Computed values

Within PET-OMat-S (machine-learned potential), ScNi₆C₂TeS [Pm] (remark: doubtful: the cell and its end members may not have kept one structure) is found to have an alloy formation enthalpy from the Pm parent compounds ScNi₆C₂Te₂ and ScNi₆C₂S₂ of 8.263 meV atom⁻¹.